First-principles data

r²SCAN+rVV10 run on Bi2Ba5O2 in No. 123 finished: formation energy = -1.93 eV/atom
r²SCAN+rVV10 run on GeSe2 in P42/nmc, no spin finished: formation energy = -0.27 eV/atom [measured: GeSe2 (phase not stated): formation enthalpy -93.2 kJ/mol (single crystal, 298.15 K, mean of two discrepant calorimetric methods, uncertainty 12 kJ/mol, fluorine combustion)]
r2SCAN run on Al4TaNb3O16 in P2 finished: formation energy = -3.11 eV/atom
r2SCAN run on PtPdFe in No. 156 finished: formation energy = -0.18 eV/atom
r2SCAN run on Al2La in No. 131 finished: formation energy = -0.51 eV/atom [measured: Al2La (Fd-3m): formation enthalpy -36.1 kcal/mol (298 K)]
r2SCAN run on Co4Mg3Ge3 in No. 8 finished: formation energy = -0.08 eV/atom
r2SCAN run on FeWSi in No. 63 finished: formation energy = -0.26 eV/atom
r2SCAN run on PdRh6Mo in No. 187 finished: formation energy = -0.06 eV/atom
optB86b-vdW run on TiCa2 in No. 13 finished: formation energy = 0.48 eV/atom
r²SCAN+rVV10 run on SnGaAg3O5 in No. 13 finished: formation energy = -1.19 eV/atom
r2SCAN run on Al12Ni7Na9O36 in No. 12 finished: formation energy = -2.25 eV/atom
HSE06 run on Cs2Na2Tc2O11P2 in No. 155 finished: formation energy = -2.04 eV/atom
r2SCAN run on Cd2CaBr6 in No. 162 finished: formation energy = -1.45 eV/atom
r2SCAN run on Mn4Ca3SrO12 in No. 26 finished: formation energy = -2.61 eV/atom
r2SCAN run on PdB3 in P-1 finished: formation energy = -0.04 eV/atom
r²SCAN+rVV10 run on AgAc2CaAs3 in No. 160 finished: formation energy = -1.35 eV/atom